When LaRh5P2 (Immm) is calculated with r2SCAN, the imaginary part of the dielectric constant due to interband transitions at 0.5 eV is 37, the imaginary part of the dielectric constant due to interband transitions at 0.75 eV is 33, the imaginary part of the dielectric constant due to interband transitions at 1 eV is 39, the imaginary part of the dielectric constant due to interband transitions at 1.25 eV is 39, the imaginary part of the dielectric constant due to interband transitions at 1.5 eV is 34 and the imaginary part of the dielectric constant due to interband transitions at 2 eV is 23. We ran r2SCAN on In₃La₂Ge₃ (#47) and found that its unscreened free-electron (Drude) plasma energy is 6.06 eV, its lowest principal unscreened plasma frequency is 5.99 eV, its lowest plasmon frequency is 13.37 eV, its negative of the ratio of the real to the imaginary part of the permittivity at 633 nm is 0.81, its fraction of incident sunlight absorbed by an opaque specimen is 26 % and its T_vis of a 10 nm film is 21 %. When pyrochlore Bi2Sn2O7 (Fd-3m) is calculated with r2SCAN shifted to the HSE06 gap, the RI (long-wavelength limit) is 2.25, the optical dielectric constant is 5.07, the n at 589 nm is 2.33, the Vd is 22, the lowest photon energy with direct absorption coefficient α_dir ≥ 1 μm⁻¹ is 4.31 eV and the theoretical absorption onset energy minus bandgap is 0.49 eV. When Rb₂ThB₂O₆ (#166) is calculated with r2SCAN, the volume is 15.7 Å³ per atom. We ran r2SCAN on SnPt₆Ba₂B (#166) and found that its minimum platinum–boron bond distance d_min is 2.15 Å, its minimum platinum–tin bond distance d_min is 2.70 Å and its minimum barium–platinum bond distance d_min is 3.25 Å. When SnNiCu₂O₄ (#10) is calculated with r2SCAN+U, the absolute local spin moment on Ni including SOC is 1.69 μB. When ZrLaSe₃ (#12) is calculated with r2SCAN+rVV10, the g(EF) is 0.34 per eV per atom. We ran r2SCAN on Rb2KTl3F6 (C2/m) and found that its average electron effective mass is 0.68 m_e. When ReKO₄ (#88) is calculated with r2SCAN, the single-crystal elastic constant C16 is -3.7 GPa. We ran r2SCAN on YRbCs₂F₆ (#2) and found that its electron DOS mass mde is 0.49 m_e, its effective density of states in the conduction band at 300 K is 8.6e+18 cm⁻³, its CB1–CB2 separation is 1.18 eV, its hole effective mass is 14 m_e, its mh* (DOS) is 13 m_e and its Nv at 300 K is 1.1e+21 cm⁻³. When SrSiF₆ (#148) is calculated with r2SCAN, the per-atom electron population of the occupied Si(3p) states is 0.6, the occupied Si 3p band center relative to the valence band maximum is -3.91 eV, the per-atom electron population of the occupied F(2p) states is 5.7 and the occupied F 2p band center relative to the valence band maximum is -1.75 eV. We ran r2SCAN on Sn₃Ca₂Sr₅N₂ (#65) and found that its volume is 27.7 Å³ per atom. We ran r2SCAN + spin-orbit coupling on Rb5ClF4 (C2/m) and found that its spin splitting ΔEVB is 0.00 meV, its k-linear spin-splitting coefficient of the valence band is 0.00 eV Å, its conduction-band spin splitting is 0.00 meV and its linear spin-splitting coefficient of the conduction band is 0.00 eV Å. When Na6Mg2(CO3)4(SO4) (Fd-3) is calculated with r2SCAN, the per-atom electron population of the occupied C(2p) states is 1.4, the occupied C 2p band center relative to the valence band maximum is -5.84 eV, the per-atom electron population of the occupied S(3p) states is 1.2, the occupied S 3p band center relative to the valence band maximum is -6.27 eV, the per-atom electron population of the occupied O(2p) states is 4.9 and the occupied O 2p band center relative to the valence band maximum is -3.00 eV. We ran r2SCAN on Mo₂La₂Ge₂C (#12) and found that its single-crystal elastic constant C44 is 85.0 GPa, its single-crystal elastic constant C55 is 47.0 GPa, its single-crystal elastic constant C66 is 60.6 GPa, its single-crystal elastic constant C15 is 10.1 GPa, its single-crystal elastic constant C25 is -7.5 GPa and its single-crystal elastic constant C35 is -25.6 GPa. We ran r2SCAN on ordered Hf₀.₅Zr₀.₅Sb₀.₅P₀.₅ (#186) and found that its g(EF) is 0.23 per eV per atom.